Computed values

transition-state theory on RPBE with PBEsol's prefactor run on a single Y adatom on Rh(110) (remark: the same calculation in r2SCAN+rVV10 missed its lab check on barriers) finished: surface-diffusion hop rate per path, second-lowest-barrier direction, 25 °C = 2.2e-07 s⁻¹, surface-diffusion hop rate per path, second-lowest-barrier direction, 100 °C = 0.0013 s⁻¹, surface-diffusion hop rate per path, second-lowest-barrier direction, 250 °C = 27 s⁻¹, surface-diffusion hop rate per path, second-lowest-barrier direction, 400 °C = 6600 s⁻¹
transition-state theory on rev-vdW-DF2 with r2SCAN+rVV10's prefactor run on Zn_1 on clean InAs(110) (remark: the same calculation in r2SCAN+rVV10 missed its lab check on barriers) finished: surface-diffusion hop rate per path, second-lowest-barrier direction, 25 °C = 35000 s⁻¹, surface-diffusion hop rate per path, second-lowest-barrier direction, 100 °C = 2e+06 s⁻¹, surface-diffusion hop rate per path, second-lowest-barrier direction, 250 °C = 2.1e+08 s⁻¹, surface-diffusion hop rate per path, second-lowest-barrier direction, 400 °C = 2.7e+09 s⁻¹
transition-state theory on r2SCAN+rVV10 run on single Al atom adsorbed on Cu(110) at a biaxial strain of −1.5% (remark: not checked against measurements) finished: surface-diffusion hop rate per path, second-lowest-barrier direction, 25 °C = 1.2e-07 s⁻¹, surface-diffusion hop rate per path, second-lowest-barrier direction, 100 °C = 0.0011 s⁻¹, surface-diffusion hop rate per path, second-lowest-barrier direction, 250 °C = 36 s⁻¹, surface-diffusion hop rate per path, second-lowest-barrier direction, 400 °C = 12000 s⁻¹
transition-state theory on PBEsol run on single F adatom on the Ir(110) surface (remark: the same calculation in r2SCAN+rVV10 missed its lab check on barriers; the saddle is unconfirmed) finished: surface-diffusion hop rate per path, second-lowest-barrier direction, 25 °C = 8.5e+07 s⁻¹, surface-diffusion hop rate per path, second-lowest-barrier direction, 100 °C = 6.4e+08 s⁻¹, surface-diffusion hop rate per path, second-lowest-barrier direction, 250 °C = 6.5e+09 s⁻¹, surface-diffusion hop rate per path, second-lowest-barrier direction, 400 °C = 2.3e+10 s⁻¹
transition-state theory on RPBE with r2SCAN+rVV10's prefactor run on single Ag adatom on the W(100) surface (remark: the same calculation in r2SCAN+rVV10 missed its lab check on barriers) finished: surface-diffusion hop rate per path, second-lowest-barrier direction, 25 °C = 440000 s⁻¹, surface-diffusion hop rate per path, second-lowest-barrier direction, 100 °C = 9.1e+06 s⁻¹, surface-diffusion hop rate per path, second-lowest-barrier direction, 250 °C = 2.9e+08 s⁻¹, surface-diffusion hop rate per path, second-lowest-barrier direction, 400 °C = 2e+09 s⁻¹
transition-state theory on rev-vdW-DF2 with r2SCAN+rVV10's prefactor run on single Ag adatom on bare rutile TiO2(110) (remark: the same calculation in r2SCAN+rVV10 missed its lab check on barriers; the search for paths was incomplete; depends on the slab's thickness; the prefactor is assumed, and may be tenfold off) finished: surface-diffusion hop rate per path, second-lowest-barrier direction, 25 °C = 1.4e+06 s⁻¹, surface-diffusion hop rate per path, second-lowest-barrier direction, 100 °C = 2.1e+07 s⁻¹, surface-diffusion hop rate per path, second-lowest-barrier direction, 250 °C = 4.5e+08 s⁻¹, surface-diffusion hop rate per path, second-lowest-barrier direction, 400 °C = 2.5e+09 s⁻¹
transition-state theory on HSE06//r2SCAN+rVV10 with r2SCAN+rVV10's prefactor run on a single Au adatom on bare monoclinic ZrO2(-111) (remark: the same calculation in r2SCAN+rVV10 missed its lab check on barriers) finished: surface-diffusion hop rate per path, second-lowest-barrier direction, 25 °C = 8.5e+06 s⁻¹, surface-diffusion hop rate per path, second-lowest-barrier direction, 100 °C = 1.1e+08 s⁻¹, surface-diffusion hop rate per path, second-lowest-barrier direction, 250 °C = 1.9e+09 s⁻¹, surface-diffusion hop rate per path, second-lowest-barrier direction, 400 °C = 9.3e+09 s⁻¹
transition-state theory on r2SCAN+rVV10 run on Pb_1 on clean GaN(10-10) (remark: this method missed its lab check on barriers; the program warned about an electronic state; assumes that the spin changes freely along the path) finished: surface-diffusion hop rate per path, second-lowest-barrier direction, 25 °C = 7.6e-08 s⁻¹, surface-diffusion hop rate per path, second-lowest-barrier direction, 100 °C = 0.00061 s⁻¹, surface-diffusion hop rate per path, second-lowest-barrier direction, 250 °C = 17 s⁻¹, surface-diffusion hop rate per path, second-lowest-barrier direction, 400 °C = 5100 s⁻¹
transition-state theory on r2SCAN+rVV10 run on single Cl adatom on the Ag(110) surface (remark: this method missed its lab check on barriers; only a scale, as the barrier is under 3 kT) finished: surface-diffusion hop rate per path, second-lowest-barrier direction, 25 °C = 4.6e+10 s⁻¹, surface-diffusion hop rate per path, second-lowest-barrier direction, 100 °C = 6e+10 s⁻¹, surface-diffusion hop rate per path, second-lowest-barrier direction, 250 °C = 8.1e+10 s⁻¹, surface-diffusion hop rate per path, second-lowest-barrier direction, 400 °C = 9.6e+10 s⁻¹
transition-state theory on PBEsol run on single Fe adatom on the Ru(10-10) surface (remark: the same calculation in r2SCAN+rVV10 missed its lab check on barriers) finished: surface-diffusion hop rate per path, second-lowest-barrier direction, 25 °C = 1.2e-06 s⁻¹, surface-diffusion hop rate per path, second-lowest-barrier direction, 100 °C = 0.0059 s⁻¹, surface-diffusion hop rate per path, second-lowest-barrier direction, 250 °C = 95 s⁻¹, surface-diffusion hop rate per path, second-lowest-barrier direction, 400 °C = 20000 s⁻¹
transition-state theory on rev-vdW-DF2 with r2SCAN+rVV10's prefactor run on a single Zn adatom on bare NiSi(010), in the setting Pnma, whose b is the shortest axis (remark: the same calculation in r2SCAN+rVV10 missed its lab check on barriers; probably depends on the cell's size; the thin slab distorts; the surface is metastable, as it has a lower form) finished: surface-diffusion hop rate per path, second-lowest-barrier direction, 25 °C = 0.032 s⁻¹, surface-diffusion hop rate per path, second-lowest-barrier direction, 100 °C = 21 s⁻¹, surface-diffusion hop rate per path, second-lowest-barrier direction, 250 °C = 35000 s⁻¹, surface-diffusion hop rate per path, second-lowest-barrier direction, 400 °C = 2.1e+06 s⁻¹
transition-state theory on r2SCAN+rVV10 run on single Au atom adsorbed on the bare (-111) surface of monoclinic HfO2 (remark: this method missed its lab check on barriers) finished: surface-diffusion hop rate per path, second-lowest-barrier direction, 25 °C = 2300 s⁻¹, surface-diffusion hop rate per path, second-lowest-barrier direction, 100 °C = 160000 s⁻¹, surface-diffusion hop rate per path, second-lowest-barrier direction, 250 °C = 1.9e+07 s⁻¹, surface-diffusion hop rate per path, second-lowest-barrier direction, 400 °C = 2.8e+08 s⁻¹